DFT results

With LDA (VWN), we obtain for La3YAl8 (P3m1) an electronic density of states near the Fermi level (within about 0.4 eV) of 0.620 states/eV per atom. Calculations on MoTa2N3 (#190) with OFR2 yield an electronic density of states near the Fermi level (within about 0.4 eV) of 0.388 states/eV per atom. With OFR2, we obtain for Co2CaSiP (#42) an electronic density of states near the Fermi level (within about 0.4 eV) of 0.615 states/eV per atom. Calculations on AlMg2Li3Y3La3 (#44) (on the lattice of La3Y3Zn3Mg2Al) with DFT (PBEsol) yield an electronic density of states near the Fermi level (within about 0.4 eV) of 1.105 states/eV per atom. Calculations on Ti3Mn2Fe (P4/mmm) with r2SCAN meta-GGA (remark: doubtful) yield an electronic density of states near the Fermi level (within about 0.4 eV) of 0.846 states/eV per atom, a spin polarisation near the Fermi level of -49.22 % and a maximum local spin moment of 2.166 μ_B. With SG4, we obtain for NbPd (P4/mmm) an electronic density of states near the Fermi level (within about 0.4 eV) of 0.745 states/eV per atom. With r²SCAN+SOC, we obtain for Sn3Cd5Se8 (#166) (-1.5% biaxial strain in the (0001) plane) an electronic density of states near the Fermi level (within about 0.4 eV) of 0.136 states/eV per atom. Calculations on YAl3 (R-3m) with r2SCAN meta-GGA yield an electronic density of states near the Fermi level (within about 0.4 eV) of 0.296 states/eV per atom, a Voigt–Reuss–Hill shear modulus of 70.50 GPa, a Hill-averaged Young's modulus of 164.7 GPa, a C11 of 177.1 GPa, a C12 of 35.32 GPa and a C13 of 34.84 GPa.